Calculated properties

## AgMnTiS4 (Imma), neutral Ti-on-Mn antisite, 28-atom supercell, referenced to the pure elements
HSE06 results
remark: doubtful: it includes the strain energy of another functional's geometry
defect formation energy: -2.4 eV

## KNaMg2P2 (P4mm), neutral P vacancy (site 1 of 2), 24-atom supercell, referenced to the pure elements
PBEsol results
defect formation energy: 3.2 eV

## TaNb2VN4 (P3m1), neutral Nb vacancy (site 2 of 2), 32-atom supercell, referenced to the pure elements
r2SCAN+D3(BJ)-ATM results
defect formation energy: 4.1 eV

## Ti2TaSb (P4_2/mmc), neutral Sb-on-Ta antisite, 32-atom supercell, referenced to the pure elements
r2SCAN results
defect formation energy: 0.2 eV

## NiBi2O6 (Pnnm), neutral Ni vacancy, 36-atom supercell, referenced to the pure elements
r2SCAN results
defect formation energy: 5.8 eV

## Li2TaO3 (C2/m), neutral Ta vacancy, 36-atom supercell, referenced to the pure elements
PBEsol results
defect formation energy: -0.6 eV

## NiAu5Cu6 (Cmmm), neutral Au vacancy (site 2 of 3), 36-atom supercell, referenced to the pure elements
HSE06 results
remark: doubtful: it includes the strain energy of another functional's geometry
defect formation energy: 1.4 eV

## Cd2HgZn3S6 (P3m1), neutral Hg-on-Zn antisite (site 2 of 3), 36-atom supercell, referenced to the pure elements
HSE06 results
remark: doubtful: it includes the strain energy of another functional's geometry
defect formation energy: 1.4 eV

## FrPbCO3F (P-6m2), neutral Fr vacancy, 28-atom supercell, referenced to the pure elements
r2SCAN+rVV10 results
remark: doubtful
defect formation energy: 5.2 eV

## SrW2O6 (C2/m), neutral W vacancy, 27-atom supercell, referenced to the pure elements
optB88-vdW results
remark: doubtful: it includes the strain energy of another functional's geometry
defect formation energy: 0.7 eV

## YSc4AlN6 (Pm), neutral N vacancy (next to 1 Al and 5 Sc), 24-atom supercell, referenced to the pure elements
r2SCAN results
defect formation energy: 3.9 eV

## Ta2Nb2As5P3 (Cm), neutral As vacancy (next to 2 Nb, 3 P and 1 Ta), 36-atom supercell, referenced to the pure elements
PET-MAD-S 1.6 (machine-learned potential) results
defect formation energy: 2.4 eV

## Sc6As5Te (C2/m), neutral Te-on-Sc antisite (site 2 of 2), 36-atom supercell, referenced to the pure elements
MS1 results
remark: doubtful: it includes the strain energy of another functional's geometry
defect formation energy: 5.0 eV

## CoCuAl4 (P3m1), neutral Co vacancy, 24-atom supercell, referenced to the pure elements
PBEsol results
defect formation energy: 1.3 eV

## PtNi3Si2 (P4mm), neutral Si vacancy (next to 8 Ni and 1 Pt), 24-atom cell, from the pure elements
HSE06 results
remark: doubtful: it includes the strain energy of another functional's geometry
defect formation energy: 3.6 eV

## La6P3As2Bi (C2/m), neutral P-on-As antisite, 36-atom cell, from the pure elements
PBEsol results
defect formation energy: 0.0 eV

## Ga5Al2As7 (I-4m2), neutral As vacancy (site 1 of 4), 28-atom cell, from the pure elements
vdW-DF2 results
remark: doubtful: it includes the strain energy of another functional's geometry
defect formation energy: 1.6 eV

## SrAg4 (I4/mmm), neutral Ag vacancy (5-fold site), 25-atom cell, Ag-rich
r2SCAN+SOC results
defect formation energy: 0.6 eV

## TiMo2Si2C5 (P3m1), neutral C vacancy (site 1 of 5), 40-atom supercell, referenced to the pure elements
LDA results
remark: doubtful: it includes the strain energy of another functional's geometry
defect formation energy: 0.8 eV

## NiCu5Al2 (P4/mmm), neutral Al vacancy (next to 8 Cu and 4 Ni), 32-atom supercell, referenced to the pure elements
PBEsol results
defect formation energy: 2.8 eV

## YAlSn2 (P4/mmm), neutral interstitial H atom, 32-atom supercell, referenced to the pure elements
r2SCAN results
remark: doubtful
defect formation energy: 0.8 eV

## ZrSn4S4Se6 (P3m1), neutral Se vacancy (site 5 of 6), 45-atom supercell, referenced to the pure elements
r2SCAN+D3(BJ) results
defect formation energy: 3.3 eV

## YRhAl5 (P4/mmm), neutral Y-on-Al antisite (11-fold site), 56-atom supercell, referenced to the pure elements
r2SCAN+rVV10 results
remark: doubtful
defect formation energy: 1.5 eV

## TaMoS2Se2 (P3m1), neutral Mo self-interstitial, 36-atom supercell, referenced to the pure elements
r2SCAN results
remark: doubtful: it includes the strain energy of another functional's geometry
defect formation energy: 2.9 eV